Simulation summary

bare GaAs(110) surface, surface As atom (bonded to H and 3 Ga; 0.4 Å below the adsorbate-free surface's top heavy atom) beside reacted HBr (split into Br (on Ga) and H (on As)), adsorbate coverage of 0.74 per nm² by r²SCAN ΔSCF on r²SCAN+rVV10 geometries (remark: its lab check passed, but had no case like this; its calibration, in a metal, may not carry over; other products may be lower) => core-level As 3d5/2 binding energy (from the vacuum level of the adsorbate-free surface, calibrated to one measured line) 46.51 eV